Hf3VN (Pm-3m, no. 221) by PBEsol -> volume 16.5 Å³ per atom
BiS2 (bismuth disulfide) (C2/m, no. 12) by r2SCAN0 -> computed smallest direct gap 2.752 eV
SrCaNI (P-3m1, no. 164), 50% unlike-species pairs, P3m1 ordering by PET-OMat-S (machine-learned potential) -> energy relative to the P63mc order 0.849 meV/atom
C14H12Br4 (P-1, no. 2) by rVV10 -> computed smallest direct gap 2.423 eV
YCu2Si2 (I4/mmm, no. 139), at 16 gigapascals by PBEsol+SOC -> density of states within about 0.2 eV of the Fermi level 0.222 states/eV per atom
KSrP (P4/nmm) by PBEsol (remark: without LO-TO splitting) -> top optical phonon 212 cm⁻¹
Ti5VSn2O2 (Amm2, no. 38) by r2SCAN -> density of states within about 0.2 eV of the Fermi level 0.646 states/eV per atom
CsRbAg6Se4 (Cm, no. 8) by PBEsol -> energy of formation -0.42 eV per atom